First-principles data

BaNb2O6 (Pbam) by r2SCAN => electron effective mass for density of states calculations 1.7 mₑ, electron effective density of states (Nc) at 300 K 5.4e+19 cm⁻³, energy separation to the next conduction band 0.05 eV, effective mass of a hole (m*h) 2.3 mₑ, density-of-states mass md* for holes 3.1 mₑ, hole effective density of states (Nv) at 300 K 1.3e+20 cm⁻³
ordered RbAuTe0.5Se0.5 (Amm2) by r2SCAN+rVV10 => effective mass of electrons along the crystallographic a axis 0.30 mₑ, me* along c 0.79 mₑ, electron effective mass along b 1.6 mₑ
Zr2AuIn (P4/mmm) by r2SCAN => average Bader volume per Zr atom 16.6 Å^3, average Bader volume per Au atom 24.3 Å^3, average Bader volume per In atom 25.4 Å^3
Cs4Mg3H10 (Cmce) by r2SCAN => band-gap shift per unit pressure 17.9 meV/GPa, theoretical hydrostatic deformation potential of the gap (dE_g/dlnV) -0.37 eV, theoretical logarithmic volume derivative of the minimum direct bandgap -0.58 eV, bulk modulus 20.6 GPa
CsTi5Te8 (C2/m) by r2SCAN+rVV10 => shear modulus 26.6 GPa, elastic modulus 65.9 GPa, lateral contraction ratio ν 0.24, crystal density 6.00 g/cc, bulk modulus 41.9 GPa, universal anisotropy 0.30
La4AgIn3 (P4/mmm) by r2SCAN => 5s orbital population per In atom (occupied states) 1.2, EF-referenced center of mass of the occupied In 5s partial DOS -5.28 eV, 5p orbital population per In atom (occupied states) 2.0, EF-referenced center of mass of the occupied In 5p partial DOS -1.40 eV
Ca3Au2Sn (P4/mmm) by r2SCAN => nearest-neighbour bond length d(Ca–Au) 3.12 angstrom, nearest-neighbour bond length d(Ca–Sn) 3.31 angstrom
ZrAu8 (I4/mmm) by r2SCAN => average Bader volume per Zr atom 12.5 Å^3, average Bader volume per Au atom 18.7 Å^3
Pt7AlSn2 (I4/mmm) by r2SCAN => V/N 18 Å3/atom
Sc5Co2AuIn2 (P4/mbm) by r2SCAN => nearest-neighbour bond length d(Sc–Co) 2.50 angstrom, nearest-neighbour bond length d(Sc–Au) 2.89 angstrom, nearest-neighbour bond length d(Co–In) 3.02 angstrom
NaMgScCl6 (P-31c) by r2SCAN+rVV10 => absolute value of eQV_zz/h at the magnesium nucleus 0.218 MHz, highest zero-field quadrupole resonance frequency of the Mg nuclei 0.065 MHz, electric field gradient Vzz at Sc 0.26 ×10²¹ V/m², ηQ(Sc) 0.00, absolute value of eQV_zz/h at the scandium nucleus 1.41 MHz, highest zero-field quadrupole resonance frequency of the Sc nuclei 0.302 MHz
CsMgPdF6 (Imma) by r2SCAN shifted to the HSE06 gap => zero-frequency electronic refractive index 1.65, electronic contribution to the dielectric constant 2.72, index of refraction at 589 nm 1.73, birefringence Δn at long wavelengths 0.195, optical birefringence at 589 nm 0.329, E_onset (direct absorption, α = 1/μm) 2.89 eV
ScTaRu (Cmcm) by r2SCAN => DOS at the Fermi level 0.81 per eV per atom
Mn3(SeO3)3·H2O (P-1) by r2SCAN+U => 2p orbital population per O atom (occupied states) 4.9, occupied O 2p band center relative to the valence band maximum -4.26 eV
Co2NiGa3 (P4/mmm) by r2SCAN => shear modulus 77.6 GPa, elastic modulus 203 GPa, lateral contraction ratio ν 0.31, crystal density 9.05 g/cc, bulk modulus 178 GPa, universal anisotropy 1.0
Sc4AsS3 (Cmmm) by r2SCAN => DOS at the Fermi level 0.46 per eV per atom